First-principles data

Calculations on a Sc3Se2S(001) slab in Immm, No. 71 (17.1-Å-thick slab) with DFT (PBEsol) yield a density of states within about 0.2 eV of the Fermi level of 0.505 states/eV per atom.
Calculations on a (101) surface slab of Ca5Ag4Zn (t_film ≈ 7 Å, surface ∥ parent {510}_cubic, outermost Ag → Cu) with DFT (PBEsol) yield a density of states within about 0.2 eV of the Fermi level of 0.619 states/eV per atom.
Calculations on a NiCu5Al6(010) slab in Cmmm, No. 65 (12.3-Å-thick slab) with DFT (PBEsol) yield a density of states within about 0.2 eV of the Fermi level of 0.250 states/eV per atom.
Calculations on ScPtPdIn in F-43m with DFT (PBEsol) yield a density of states within about 0.2 eV of the Fermi level of 0.469 states/eV per atom, a mean Fermi velocity of 6.655 10⁵ m/s, a shear modulus (Hill average) of 37.88 GPa, a Young's modulus (Hill average) of 104.8 GPa, an elastic constant C11 of 167.6 GPa and an elastic constant C12 of 141.1 GPa.
Calculations on a SrCuNiP2(100) slab in I-4m2, No. 119 (10.0-Å-thick slab) with HSE06 hybrid DFT yield a density of states within about 0.2 eV of the Fermi level of 0.240 states/eV per atom.
With HSE06 hybrid DFT, we obtain for the (010) surface of CoPdAu2Sn4 in C2/m (6.2 Å film) a density of states within about 0.2 eV of the Fermi level of 0.344 states/eV per atom.
Calculations on polonium in Pm-3m, No. 221 with DFT-LDA yield a density of states within about 0.2 eV of the Fermi level of 0.590 states/eV per atom and a mean Fermi velocity of 15.71 10⁵ m/s.
With HSE06 hybrid DFT, we obtain for a (100) surface slab of MgLaIrGe2 (around 12 angstroms thick, outermost lanthanum swapped out for yttrium) a density of states within about 0.2 eV of the Fermi level of 0.371 states/eV per atom.